Computed values

clean Si(001)-2×1, band of the Ge-Si stretch of SiH3 bonded to Ge (mixed with the motion of the slab's own bonds; one mode per cell) at the reacting site after the step SiH4(g) → SiH3* + H* (at neighbouring atoms of two dimers in one row (bare Si and bare Ge)), 2.4 nm² cell by rev-vdW-DF2 (remark: not checked against measurements; the product may have lower forms) → infrared intensity per cell for polarization perpendicular to the surface 0.0 km/mol
α-cristobalite SiO<sub>2</sub>(101) slab bearing 4.9 single silanols (≡Si-OH) per square nanometer of surface, band of the rock of CH3 bonded to C (the lower in wavenumber of 2 such; 2 modes per cell) at the reacting site after the step O-H* + Hf(MeCp)2Me(OMe) → O-Hf(MeCp)2(OMe)* + CH4, 1.6 nm² per periodic cell by PBEsol (remark: not checked against measurements; the product may have lower forms) → infrared intensity per cell for polarization perpendicular to the surface 0.4 km/mol